Simulation summary

Calculations on CH3-precovered Ru(10-15) (7.4 CH3 per nm²) with adsorbed CH2 (slab cell with a surface area of 1.35 nm²) with rev-vdW-DF2 yield a Bader charge on the adsorbate (net) of -0.45 e, a ΔΦ_ads of 0.06 eV and a highest harmonic vibrational frequency of the adsorbate of 2942 cm^-1. Calculations on Al(CH3)3 adsorbed on Mo(110) precovered with 4.5 N(CH3)2 per nm² (1.12 nm² cell) with rev-vdW-DF2 yield a Bader charge on the adsorbate (net) of -0.01 e, a ΔΦ_ads of 0.15 eV and a highest harmonic vibrational frequency of the adsorbate of 3005 cm^-1.